First-principles data

We ran rev-vdW-DF2 on the band of the Ru-C stretch of CH bonded to two C and Ru (one mode per cell) at the reacting site after the step O-H* + RuCp2 → O-Ru(C5H5)* + CpH on (101) surface of α-cristobalite SiO2 with 4.9 Q³ silanols/nm² (cell area 1.6 nm²) (remark: the product may have lower forms) and found that its average bond length for the stretching mode is 2.093 Å. When a metal with a share of the trapped electrons at an O vacancy holding one H (charge -1; with two electrons trapped on metals) in InGaZnO4 in the amorphous state is calculated with HSE06 ΔSCF on r2SCAN geometries (remark: not checked against measurements; a learned potential made the glass; without the cell's charged background, about 0.2 eV higher per unit of positive charge; some sites may ionize in a larger cell; some sites include a lasting rearrangement of the glass; most sites are probably less stable than at charge +1), the Zn 2p core-level shift (CLS) averaged over 19 Zn sites and referenced to the mean Zn binding energy in the defect-free film is -0.10 eV, the minimum Zn 2p core-level binding-energy shift over 19 Zn sites (relative to the Zn mean in the defect-free film) is -0.58 eV, the E_b(Zn 2p, highest of 19 Zn sites) − E_b(Zn 2p, defect-free film mean) is 0.47 eV, the site-averaged zinc 2p core-electron binding energy shift (ΔCEBE) for the 3 sites bonded to 2 oxygen and 1 hydrogen atoms, relative to the zinc mean in the defect-free film is 0.33 eV, the Zn 2p XPS binding-energy shift from the element's average in the defect-free film (mean over the 12 sites 3-fold coordinated by O) is -0.19 eV and the Zn 2p XPS binding-energy shift from the element's average in the defect-free film (mean over the 3 sites 4-fold coordinated by O) is -0.30 eV.